{"formula": "Ca3Pt7B2", "sg": "R-3m", "xc": "DFT-r2SCAN", "interband ε2 (0.5 eV)": 47, "interband ε2 (0.75 eV)": 44, "interband ε2 (1 eV)": 50, "interband ε2 (1.25 eV)": 43, "interband ε2 (1.5 eV)": 33, "interband ε2 (2 eV)": 18}
{"formula": "LaPt3P", "sg": "P4mm", "xc": "DFT-r2SCAN", "interband ε2 (3 eV)": 13, "interband ε2 (5 eV)": 8.1}
{"formula": "La6CoRh", "sg": "R-3", "xc": "DFT-r2SCAN", "interband ε2 (3 eV)": 10, "interband ε2 (5 eV)": 4.2}
{"formula": "MgTiPdIn", "sg": "P4mm", "xc": "DFT-r2SCAN", "interband ε2 (0.5 eV)": 36, "interband ε2 (0.75 eV)": 38, "interband ε2 (1 eV)": 25, "interband ε2 (1.25 eV)": 26, "interband ε2 (1.5 eV)": 26, "interband ε2 (2 eV)": 21}
{"formula": "AgIr2S4", "sg": "Fd-3m", "xc": "DFT-r2SCAN", "interband ε2 (0.5 eV)": 29, "interband ε2 (0.75 eV)": 5.5, "interband ε2 (1 eV)": 2.5, "interband ε2 (1.25 eV)": 2.1, "interband ε2 (1.5 eV)": 7.2, "interband ε2 (2 eV)": 3.5}
{"formula": "TaNbAu2", "sg": "Cmm2", "xc": "DFT-r2SCAN", "interband ε2 (0.5 eV)": 48, "interband ε2 (0.75 eV)": 34, "interband ε2 (1 eV)": 26, "interband ε2 (1.25 eV)": 29, "interband ε2 (1.5 eV)": 26, "interband ε2 (2 eV)": 22}
{"formula": "TbPd2Ge", "sg": "Pnma", "xc": "DFT-r2SCAN", "interband ε2 (3 eV)": 12, "interband ε2 (5 eV)": 7.6}
{"formula": "FePd2Pt", "sg": "P4/mmm", "xc": "DFT-r2SCAN", "interband ε2 (3 eV)": 12, "interband ε2 (5 eV)": 5.2}
{"formula": "MnPd2Cu", "sg": "Fm-3m", "xc": "DFT-r2SCAN", "interband ε2 (0.5 eV)": 18, "interband ε2 (0.75 eV)": 43, "interband ε2 (1 eV)": 36, "interband ε2 (1.25 eV)": 30, "interband ε2 (1.5 eV)": 26, "interband ε2 (2 eV)": 16}
{"formula": "LaPd2GaSi", "sg": "P4/nmm", "xc": "DFT-r2SCAN", "interband ε2 (3 eV)": 6.2, "interband ε2 (5 eV)": 7.4}
{"formula": "Sr4Pd2Ag3", "sg": "C2/m", "xc": "DFT-r2SCAN", "interband ε2 (3 eV)": 4.9, "interband ε2 (5 eV)": 3.3}
{"formula": "Y2MgPt3Ge4", "sg": "P-4m2", "xc": "DFT-r2SCAN", "interband ε2 (0.5 eV)": 57, "interband ε2 (0.75 eV)": 41, "interband ε2 (1 eV)": 28, "interband ε2 (1.25 eV)": 16, "interband ε2 (1.5 eV)": 14, "interband ε2 (2 eV)": 13}